DFT results

Ru3Mo2W3 (space group Pm)
functional: M06-SX
density of states within about 0.2 eV of the Fermi energy: 0.516 states/eV per atom

C15 Co2Sc
functional: HSE06 hybrid DFT
density of states within about 0.2 eV of the Fermi energy: 0.313 states/eV per atom
spin polarization ratio near the Fermi energy: -27.98 %
largest atomic spin magnetic moment: 1.515 μB

GaZnAg6 (space group P-6m2), pressurized to 9 GPa
functional: BLYP
remark: doubtful: the k-mesh, or the interpolation on it, may be too coarse
density of states within about 0.2 eV of the Fermi energy: 0.273 states/eV per atom

FeSi-type AlPt
functional: SCAN
density of states within about 0.2 eV of the Fermi energy: 0.185 states/eV per atom

AlB2-type HfB2 (space group P6/mmm), +1% axial strain in the [1-100] direction
functional: r²SCAN-L
density of states within about 0.2 eV of the Fermi energy: 0.105 states/eV per atom
energy difference ΔE with respect to the unstrained lattice: 1.639 meV per atom
longitudinal stress in uniaxial tension (+) or compression (−): 5.593 GPa

CoS (space group I4/m)
functional: vdW-DF3-opt2
density of states within about 0.2 eV of the Fermi energy: 0.712 states/eV per atom

Sn6AgCo (space group R-3)
functional: HSE06 hybrid DFT
density of states within about 0.2 eV of the Fermi energy: 0.359 states/eV per atom

Al5Ag2Ti (space group I4/mmm), lattice fixed to that of TiCo2Al5
functional: HSE06 hybrid DFT
density of states within about 0.2 eV of the Fermi energy: 0.279 states/eV per atom
Voigt–Reuss–Hill shear modulus: 82.73 GPa
Hill Young's modulus E_H: 220.7 GPa
elastic tensor component C11: 321.9 GPa
elastic tensor component C12: 137.5 GPa
elastic tensor component C13: 204.9 GPa

Fe2Si (space group P-3m1), -1% biaxial strain in the (0001) plane
functional: DFT-LDA
density of states within about 0.2 eV of the Fermi energy: 0.651 states/eV per atom
spin polarization ratio near the Fermi energy: 37.89 %
largest atomic spin magnetic moment: 2.353 μB
magnetocrystalline anisotropy energy (MAE, easy axis positive): -0.040 meV per atom
MAE per unit volume (positive for easy-axis anisotropy): -0.638 MJ/m³
orbital moment of the most magnetic element: 0.013 μB

HfZrNi2Si4 (space group P4mm), at 4 GPa
functional: DFT (PBEsol)
density of states within about 0.2 eV of the Fermi energy: 0.601 states/eV per atom

FeZrScGe2 (space group C2/m)
functional: WC
density of states within about 0.2 eV of the Fermi energy: 0.716 states/eV per atom

AlCoU (space group P-62m), +2.25% isotropic strain within the (0001) plane
functional: optB86b-vdW
density of states within about 0.2 eV of the Fermi energy: 1.473 states/eV per atom
spin polarization ratio near the Fermi energy: 53.27 %
largest atomic spin magnetic moment: 1.177 μB

AgBi (space group Cmcm)
functional: optPBE-vdW
density of states within about 0.2 eV of the Fermi energy: 0.456 states/eV per atom
average v_F: 9.162 10⁵ m/s

BiEu2Sb2 (space group Immm), pressurized to 2 GPa
functional: r2SCAN meta-GGA
density of states within about 0.2 eV of the Fermi energy: 1.280 states/eV per atom
spin polarization ratio near the Fermi energy: 76.09 %
largest atomic spin magnetic moment: 6.465 μB

Os4FeGa5 (space group P4/mmm), +1.6% biaxial strain in the (110) plane
functional: r²SCAN-L
density of states within about 0.2 eV of the Fermi energy: 0.819 states/eV per atom
spin polarization ratio near the Fermi energy: -19.78 %
largest atomic spin magnetic moment: 1.815 μB

AlB2-type TaB2 (space group P6/mmm)
functional: BLYP
density of states within about 0.2 eV of the Fermi energy: 0.366 states/eV per atom
average v_F: 8.237 10⁵ m/s

Ag6SrSi2 (space group P4/mmm)
functional: r2SCAN meta-GGA
density of states within about 0.2 eV of the Fermi energy: 0.279 states/eV per atom
Hill Young's modulus E_H: 95.45 GPa
elastic tensor component C11: 136.4 GPa
elastic tensor component C12: 45.95 GPa
elastic tensor component C13: 72.98 GPa
elastic tensor component C44: 49.00 GPa

Pt2IrGe4 (space group C2/m)
functional: vdW-DF-C09
density of states within about 0.2 eV of the Fermi energy: 0.266 states/eV per atom

Al2In3As5 (space group C2/m)
functional: v2-sregTM
density of states within about 0.2 eV of the Fermi energy: 0.470 states/eV per atom

Mg2Ag3PdAl4 (space group P1), +2.4% uniaxial strain along [100]
functional: SCAN
density of states within about 0.2 eV of the Fermi energy: 0.283 states/eV per atom

TaSbRh6 (space group P4/mmm), uniaxial [110] strain of -3.6%, laterally clamped
functional: DFT (PBEsol)
density of states within about 0.2 eV of the Fermi energy: 0.586 states/eV per atom
energy difference ΔE with respect to the unstrained lattice: 31.52 meV per atom
longitudinal stress in uniaxial tension (+) or compression (−): -20.52 GPa

GaAg2Ca3 (space group P4/mmm)
functional: HSE06 hybrid DFT
density of states within about 0.2 eV of the Fermi energy: 0.568 states/eV per atom

SnSi8C (space group R3m), -2.4% uniaxial strain along [11-20]
functional: r2SCAN meta-GGA
density of states within about 0.2 eV of the Fermi energy: 0.109 states/eV per atom
energy difference ΔE with respect to the unstrained lattice: 4.245 meV per atom
longitudinal stress in uniaxial tension (+) or compression (−): -3.122 GPa

AuAgCa2As2 (space group P-6m2)
functional: SCAN
density of states within about 0.2 eV of the Fermi energy: 0.033 states/eV per atom

BiCoTi3 (space group P21/m)
functional: SG4
density of states within about 0.2 eV of the Fermi energy: 1.137 states/eV per atom

Ni2CoV2Si4 (space group P3m1)
functional: OFR2
density of states within about 0.2 eV of the Fermi energy: 0.458 states/eV per atom
spin polarization ratio near the Fermi energy: 59.67 %
largest atomic spin magnetic moment: 0.666 μB

Pt2Ni3Al5 (space group C2/m), -1.5% biaxial strain in the (001) plane
functional: r²SCAN+SOC
density of states within about 0.2 eV of the Fermi energy: 0.374 states/eV per atom

GaTi6Si (space group P-6m2)
functional: AM05
density of states within about 0.2 eV of the Fermi energy: 0.741 states/eV per atom

PdLaSi2 (space group Cmcm), +0.75% isotropic strain within the (001) plane
functional: r2SCAN meta-GGA
density of states within about 0.2 eV of the Fermi energy: 0.375 states/eV per atom
energy difference ΔE with respect to the unstrained lattice: 1.226 meV per atom
direction-averaged in-plane stress σ_ip (positive for tension): 1.335 GPa

ZrTaHf (space group I4mm)
functional: vdW-DF3-opt2
density of states within about 0.2 eV of the Fermi energy: 1.594 states/eV per atom
average v_F: 3.550 10⁵ m/s

Cu5Rh3 (space group I-4m2)
functional: r2SCAN meta-GGA
density of states within about 0.2 eV of the Fermi energy: 0.931 states/eV per atom

PbSiGe2 (space group Amm2), -1.6% axial strain in the [100] direction
functional: HSE06 hybrid DFT
density of states within about 0.2 eV of the Fermi energy: 0.045 states/eV per atom